Ni (space group Fm-3m), chlorine hopping between interstitial positions, ferromagnetic; PBEsol on rescaled RPBE geometries (remark: not checked against measurements); 3D migration energy barrier E_m without zero-point correction 0.66 eV; E_m for 3D diffusion (incl. RPBE ZPE) 0.64 eV
ZnInGaO₄ (space group R3m), zirconium-for-zinc substitution (ZrZn), ordered model, charge +2, no free-carrier scattering, averaged over directions; HSE06 (partly with r2SCAN force constants) + T-matrix and Boltzmann transport (remark: the same calculation in r2SCAN missed its lab check on dopants that give free carriers; the defect's scattering is probably a little low; the real, disordered material conducts heat much less well); threshold defect concentration (10% decrease in lattice thermal conductivity κ_lat, 300 K) 7.9e+19 cm^-3
amorphous SiO2 with 4.1 OH per nm², carrying the product of O-H* + Ru(EtCp)(dmpd) → O-Ru(EtCp)* + Hdmpd, H2 adsorbed, 1.45 nm² cell, gas at 10 Pa; transition-state theory on HSE06-D3(BJ)//r2SCAN+rVV10 (remark: not checked against measurements; one patch of a glass that a learned potential made; the precursor's own reaction is doubtful; the slab has a lower form); log10 of the fractional coverage of physisorbed or chemisorbed intact molecules in equilibrium with the gas at 250 °C, not counting reactions -7.2
gaseous SnMe(OMe)⁻, doublet, anion of: methoxo(methyl)tin; ωB97X-D3(BJ); r(Sn-C) (center to ligand) 2.240 angstrom; r(Sn-O) 2.083 angstrom; angle C-Sn-O 95 deg
gas-phase dissociation TaF5(SMe2) → TaF5 + Me2S; r2SCAN-D4//ωB97X-D3(BJ) (remark: not checked against measurements); 0 K bond dissociation energy 0.99 eV
Ti(N(CH3)2)2Cl2 adsorbed on Si-terminated C54-TiSi2(111) precovered with 17.6 Si per nm², 1.36 nm² cell; optB88-vdW//rev-vdW-DF2 (remark: the same calculation in rev-vdW-DF2 missed its lab check on clean surfaces; the surface itself rearranges; the layer rearranges into a lower form than its reference; the layer has a lower arrangement that the search missed; the search may have missed a lower arrangement of the layer; it binds differently on the clean surface); adsorption energy relative to that on the clean surface (positive = destabilized) 0.83 eV
bare AlN(10-10), F atom (in F3S; bonded to S; one of 3 alike) of reacted SF6 (split into F3S (on N) and 3 × F (on Al)), coverage 1.08 per nm²; PBEsol ΔSCF on r2SCAN+rVV10 geometries (remark: not checked against measurements; other products may be lower; less sure, as electrons probably drifted into a level that the hole pulls down); F 1s core-level shift (CLS) from the line of F bound to S in gas-phase SF₆ -0.76 eV
pristine NiAl (110) facet, C atom (bonded to O, and to Ni of the surface) of intact adsorbed CO, coverage 1.08 per nm²; r2SCAN ΔSCF on r2SCAN+rVV10 geometries (remark: its lab check passed, but had no case like this); BE(C 1s) relative to the Fermi edge with single-line experimental calibration 286.17 eV
reaction Ru(PhEt)(chd)* + O* → Ru(cyclo[C(CHCH3)CHCHCHCHCH])(chd)* + OH* on Ru(0001) precovered with 7.5 O per nm², 1.59 nm² cell, PhEt: ethylbenzene, chd: 1,3-cyclohexadiene; harmonic transition-state theory on r2SCAN+rVV10//rev-vdW-DF2 (remark: the same calculation in rev-vdW-DF2 missed its lab check on clean surfaces' barriers; may be too fast, as any rise to the separated fragments isn't counted); log10 of the forward rate constant in s⁻¹ at 200 °C, per site at unit coverages -4.8; log10 of the forward rate constant in s⁻¹ at 300 °C, per site at unit coverages -1.5; log10 of the forward rate constant in s⁻¹ at 400 °C, per site at unit coverages 0.8
RuO₄ on hydroxylated h-La₂O₃(0001) (10.0 OH/nm²), coverage 0.83 per nm², intact; RPBE-D3//r2SCAN+rVV10 (remark: not checked against measurements; its spin isn't that in which it was relaxed; one of several forms of this termination; the surface is metastable, as it has a lower form); electronic adsorption energy ΔE_ads, exothermic negative -0.75 eV
C (space group Fd-3m), Nb on C's site, charge +1, Nb relaxed off the site, no free-carrier scattering; HSE06 (partly with r2SCAN force constants) + T-matrix and Boltzmann transport (remark: the same calculation in r2SCAN missed its lab check on dopants that give free carriers; rough, as it's largely extrapolated to long waves; from a small supercell, whose images affect the defect strongly); lattice thermal conductivity at room temperature for a defect concentration of 1 × 10²¹ cm⁻³ 137 W/m-K
rock-salt MgO, oxygen self-interstitial (Oᵢ), charge -1, spin 1/2, about D3d symmetry, nucleus: Mg with 6 O at 1.85 to 2.25 Å, 1.85 Å from the atom with the most spin, mean of 6 alike; hybrid DFT (HSE06) (remark: this charge is never the stable one); e²qQ/h for ²⁵Mg -18.7 MHz; EFG asymmetry parameter η 0.00; integrated spin magnetization in the atom's Voronoi volume -0.003 electrons; atomic s spin population ρ_s (PAW sphere) -0.001 electrons; integrated p spin density inside the atomic PAW sphere -0.001 electrons
C dangling bond back-bonded to three Si atoms near the interface of SiO₂ on the polar (0001) and (000-1) faces of 4H-SiC, 0.9 Å into the 4H-SiC from interface 2, the C face, (000-1), of 4H-SiC against SiO2; hybrid DFT (HSE06) (remark: one site in one model; this method failed its lab check); 0/-1 CTL referenced to the 4H-SiC VBM 1.87 eV; ε(0/-1) relative to the conduction band minimum of 4H-SiC, measured downward 1.27 eV; defect level (0/-1) above E_V of a-SiO₂ 4.23 eV; E_C − E_t (0/-1, a-SiO₂) 3.25 eV
beta-Si₃N₄ (space group P6₃/m), arsenic-for-silicon substitution (AsSi), net spin 1 μB at charge -2 and 0 μB at charge -3; HSE06 + one-dimensional multiphonon theory (remark: it has rearranged away from the named sites; one charge is never the lowest (negative U); other routes probably dominate; the repulsion is overstated; such values missed their lab check badly, and real capture can be far faster); σ_n (direct multiphonon, 300 K, q = -2) 1e-21 cm²; σ_n (direct multiphonon, 150 K, q = -2) 3.7e-23 cm²; σ_n (direct multiphonon, 450 K, q = -2) 4.6e-21 cm²; nonradiative electron capture coefficient at room temperature, direct multiphonon emission, for a center initially in charge state -2 1.4e-14 cm³/s; apparent activation energy for thermally activated electron capture, from σ_n(T) near 300 K, capture at charge -2 0.11 eV
Si(111) whose top-layer Si atoms each carry one H, etch step (*Si)GeCl3 + Cl2(g) → *SiCl + GeCl4(g) (Cl2 breaking the last Ge-Si back bond), 1.15 nm² cell; rev-vdW-DF2//r2SCAN+rVV10 (remark: not checked against measurements); adsorption energy before reaction (negative if bound) -0.27 eV; reaction energy from the separated reactants to the separated products -2.33 eV
substitutional Ni at a site 3.7 Å below the Cu(110) surface; rev-vdW-DF2 (remark: this method missed its lab check on pure metals); E_sub (Ni replacing Cu, vs. solid Cu and FM solid Ni) -0.05 eV
CH3CH2CH2 adsorbed on Si-terminated tetragonal MoSi2(112); rev-vdW-DF2 (remark: this method missed its lab check); E_f (vs. CH₄(g), H₂(g)) 0.79 eV
the gas-phase dissociative ionization e⁻ + ZrMe4 → ZrMe3 + CH3⁺ + 2 e⁻; r2SCAN-D4//ωB97X-D3(BJ) (remark: not checked against measurements); thermodynamic energy threshold E_thr at 0 K 13.14 eV
SiCl₂ on Si-terminated Mo₅Si₃(110); detailed balance with unit sticking on RPBE//rev-vdW-DF2 (remark: the same calculation in rev-vdW-DF2 missed its lab check on binding energies); log10(k_des/s⁻¹) at 200 °C -1.6; log10(k_des/s⁻¹) at 300 °C 1.6; log10(k_des/s⁻¹) at 400 °C 3.8
single Zn atom on freestanding pristine monolayer 1T-PtSe₂; rev-vdW-DF2 on r2SCAN+rVV10 geometries (remark: not checked against measurements); out-of-plane migration barrier through the layer, starting at the deepest site 2.13 eV
Br-loss channel forming InCl₂⁻ in DEA to gaseous InCl₂Br; r2SCAN-D4//ωB97X-D3(BJ) (remark: not checked against measurements); thermodynamic energy threshold E_thr at 0 K -0.05 eV
CaF2-type CoSi₂, vacant silicon site (VSi); DFT-PBEsol (remark: not checked against measurements); isotropic elastic dipole (positive for lattice expansion) -6.2 eV
the aqueous conversion of [Hg(H2O)6]²⁺ (octahedral, singlet) to [Hg(H2O)7]²⁺ (capped octahedral, singlet), balanced by liquid water; r2SCAN-D4/SMD//B3LYP-D4 with no outer waters (remark: not checked against measurements); ΔG°(25 °C) 0.2 kJ mol⁻¹
α-Ge, substitutional nickel (NiGe); hybrid DFT (HSE06); nearest-neighbor Ni-Ge distance (charge state 0) 2.26 angstrom; Ni off-site displacement, q = 0 0.18 angstrom; nearest-neighbor Ni-Ge distance (charge state -1) 2.29 angstrom; Ni off-site displacement, q = -1 0.12 angstrom; nearest-neighbor Ni-Ge distance (charge state -2) 2.24 angstrom; Ni off-site displacement, q = -2 0.04 angstrom